First-principles data

crystal  case  theory  remark  C 1s core-level shift vs. C bonded to 2 H, C and Al in gas-phase Al(C2H5)3 [eV]
bare monoclinic HfO2(001)  C atom (bonded to 2 H, C and Al; one of 2 alike) of intact adsorbed AlEt3, coverage 0.95 per nm²  PBEsol ΔSCF on r²SCAN+rVV10 geometries  not checked against measurements; the surface is metastable, as it has a lower form; at best metastable, as a reacted form is lower  -0.65